{"formula": "CdI2-type HfSe₂", "case": "uniaxial [0001] strain of +1.5%", "xc": "optB88-vdW", "V/N [Å3/atom]": 25.6}
{"formula": "Ag₃Mn₃VS₈", "sg": "R3̄m", "case": "ε_biax = +1.5% in the (0001) plane, all other strains zero", "xc": "HISS", "calculated VBM–CBM gap [eV]": 0.00}
{"formula": "Li₃CrH₆", "sg": "C2/m", "xc": "DFT (LDA)", "calculated VBM–CBM gap [eV]": 1.46}
{"formula": "PbGe2Si5", "sg": "Pmm2", "xc": "DFT-r2SCAN", "lattice parameter along the a axis [Å]": 3.998, "unit-cell edge length b [Å]": 4.002, "c [Å]": 11.39, "theoretical density [g/cm³]": 4.489, "mean distance to the closest neighbouring atom [Å]": 2.428, "shortest bond length from Ge to its first coordination sphere [Å]": 2.414}
{"formula": "SrP₃", "sg": "C2/m", "case": "under an applied pressure of 2 GPa", "xc": "DFT-PBEsol", "calculated VBM–CBM gap [eV]": 0.00}
{"formula": "Sc3CoAg2", "sg": "P4/mmm", "xc": "MS0", "N(E) within ~0.2 eV of E_F [states/eV per atom]": 0.580, "near-E_F spin polarization [%]": 13.47, "largest local magnetic moment (spin contribution) [μB]": 1.327}
{"formula": "Fe3Si", "sg": "Fm-3m", "case": "-4.5% uniaxial strain along [111], other dimensions held", "xc": "DFT-r2SCAN", "magnetic moment per atom [Bohr magnetons per atom]": 1.53, "experiment": "unstrained Fe3Si (D0_3, Fm-3m): saturation moment per atom = 1.27 μB (6.5 K, bulk, prepared at 800 C)"}
{"formula": "HfNbLiCuSn₄", "sg": "Pmm2", "xc": "DFT-r2SCAN", "E_f [eV/atom]": -0.17}
{"formula": "BaNa₆As", "sg": "R3̄m", "case": "lattice fixed to that of BaNa₆Sb", "xc": "DFT-r2SCAN", "N(E) within ~0.2 eV of E_F [states/eV per atom]": 0.465}
{"formula": "SrPbSn₂O₆", "sg": "I4̄2m", "case": "under biaxial strain of -1.5% in the (100) plane", "xc": "DFT-r2SCAN", "threshold energy for strong absorption (10 per micrometer) [eV]": 4.180, "reflectance (589 nm) [%]": 14.53, "refractive index n (λ = 589 nm)": 2.232, "589 nm extinction coefficient": 0.000, "refractive index n (λ = 193 nm)": 2.119, "193 nm extinction coefficient": 1.042}
{"formula": "ordered SrAuIn₀.₅Ga₂.₅", "sg": "C2", "case": "lattice fixed to that of Sr₂Zn₂InGa₅", "xc": "DFT (LDA)", "N(E) within ~0.2 eV of E_F [states/eV per atom]": 0.379}
{"formula": "ordered Hf₀.₈Zr₀.₂S₁.₈Se₀.₂", "sg": "P3m1", "xc": "SCAN", "calculated minimum direct band gap [eV]": 1.314}